1. Ti6Nb2Al in C2/m: DFT-r2SCAN imaginary dielectric function ε_2 (interband only) at 3 eV 17, imaginary dielectric function ε_2 (interband only) at 5 eV 7.0
2. K3Bi2V3O12 in C2/c: r2SCAN shifted to the HSE06 gap index of refraction at 589 nm along a principal axis tilted 48° from a 2.04, b-axis refractive index at 589 nm 2.08, refractive index (589 nm, 25° from c) 2.08
3. monoclinic Li2BiNpSe4 in P2/m: DFT-r2SCAN effective density of states in the valence band at room temperature 5.1e+19 per cm³, valence-band separation E_v1 − E_v2 within the VBM spin channel 0.17 eV, energy separation between the spin-up and spin-down valence-band maxima 1.25 eV
4. hexagonal Cs3OsN3 in P6_3/m: r2SCAN+rVV10 Os–N nearest-neighbor distance 1.76 angstrom, Cs–N nearest-neighbor distance 3.15 angstrom
5. orthorhombic PtCu2Al6 in Immm: DFT-r2SCAN unscreened free-carrier plasma energy ħω_p 7.41 eV, lowest principal unscreened plasma frequency 7.20 eV, lowest-energy plasmon 2.33 eV, optical transparency window width ΔE above the plasmon 0.00 eV, localised surface plasmon Q factor (−ε_1/ε_2) for 633 nm light 2.3, absorptance averaged over the solar spectrum in the opaque limit 26 %
6. orthorhombic BiCr2SbO8 in Cmmm: r2SCAN+U Sb–O nearest-neighbor distance 1.97 angstrom, Cr–O nearest-neighbor distance 1.99 angstrom, Bi–O nearest-neighbor distance 2.05 angstrom
7. tetragonal Ba3InSe4Br in I4/mcm: r2SCAN with spin–orbit coupling VB split-off energy 0.43 eV, SOC-induced valence-band spin splitting 0.00 meV, valence-band spin-splitting coefficient α 0.00 eV Å, SOC-induced conduction-band spin splitting 0.00 meV, CB spin-splitting coefficient α 0.00 eV Å
8. orthorhombic Ba8PtAu3 in C222: DFT-r2SCAN average Bader volume of Ba 48.3 Å^3, average Bader volume of Pt 45.5 Å^3, average Bader volume of Au 51.6 Å^3
9. monoclinic LiAg3Pt2O6 in C2/m: DFT-r2SCAN ΔH_f -0.76 eV/atom
10. orthorhombic FeIn2PuO8 in Cmmm: r2SCAN+U Fe–O nearest-neighbor distance 1.92 angstrom, Pu–O nearest-neighbor distance 2.00 angstrom, In–O nearest-neighbor distance 2.10 angstrom
11. triclinic C6H10CuN2O6S in P-1: r2SCAN+rVV10 shifted to the HSE06 gap static refractive index n(0) 1.64, electronic dielectric constant 2.69, refractive index n (λ = 589 nm) 1.66, long-wavelength birefringence 0.204, optical birefringence at 589 nm 0.213, Abbe number 39
12. tetragonal Sr4GaBi4 in P4_2/nmc: r2SCAN+rVV10 gallium 4s occupation number per atom 1.2, centroid of the occupied Ga 4s PDOS (E_F = 0) -6.55 eV, gallium 4p occupation number per atom 2.2, bismuth 6s occupation number per atom 1.8, centroid of the occupied Bi 6s PDOS (E_F = 0) -10.13 eV, bismuth 6p occupation number per atom 4.4